DFT results

crystal  symmetry  method  result
trigonal Te  #152  PBE+D4+SOC  lowest Γ-point phonon frequency excluding acoustic modes (imaginary reported as negative) 79.74 1/cm
trigonal In2AlP2As  #164  PW91  DOS near E_F (about ±0.2 eV) 0.423 states/eV per atom